r2SCAN+D3(BJ)-ATM run on CaBi₂S₄, neutral point defect V_S (6-fold site) in a sheet, 28-atom host supercell (remark: doubtful) finished: electron affinity χ = 5.10 eV
DFT-r2SCAN run on tetragonal La₂Sc₂Ge₂N (100) surface (I4/mmm), 6.5 Å thick film finished: work function = 3.14 eV
DFT-r2SCAN run on monoclinic Hf₆ZrN₇ (C2/m) finished: lattice parameter along the a axis = 5.553 Å, cell parameter along the b axis = 3.206 Å, cell parameter along the c axis = 18.43 Å
MACE-MPA-0 (machine-learned potential) run on tetragonal CaCu₂O₂ (I4₁/amd) finished: enthalpy of formation = -1.51 eV atom⁻¹